Calculated properties

Compound & System & Method & Remark & σ$_{ion}$ (total, electron impact, 100 eV) [Å²] & σ$_{ion}$ (total, electron impact, 200 eV) [Å²] & σ$_{ion}$ (total, electron impact, 500 eV) [Å²] & σ$_{ion}$ (total, electron impact, 1000 eV) [Å²] \\
\hline
gaseous InCl2(OSiH3) & name: dichloro(siloxo)indium & binary-encounter-Bethe (BEB) theory on G0W0 levels//ωB97X-D3(BJ) & not checked against measurements & 15.6 & 12.5 & 7.49 & 4.58 \\
gaseous SbOF & name: fluorooxoantimony & binary-encounter-Bethe (BEB) theory on G0W0 levels//ωB97X-D3(BJ) & not checked against measurements & 6.77 & 5.66 & 3.48 & 2.15 \\
gaseous VO2Br & name: bromodioxovanadium & binary-encounter-Bethe (BEB) theory on G0W0 levels//ωB97X-D3(BJ) & not checked against measurements & 10.2 & 8.42 & 5.15 & 3.18 \\
gaseous CF3CH=CF2 & name: 1,1,3,3,3-pentafluoropropene & binary-encounter-Bethe (BEB) theory on G0W0 levels//ωB97X-D3(BJ) & not checked against measurements & 10.7 & 9.76 & 6.44 & 4.10 \\
gaseous NiHCl & name: chlorohydridonickel & binary-encounter-Bethe (BEB) theory on G0W0 levels//ωB97X-D3(BJ) & not checked against measurements & 7.03 & 6.00 & 3.87 & 2.46 \\